DFT (PBEsol) gives GaInN4Sb2 (I-4, No. 82) an average volume per atom of 15.7 A^3/atom. DFT (PBEsol) predicts that lead titanium sulfide (PbTiS3) (P4mm, No. 99) has an average volume per atom of 22.9 A^3/atom.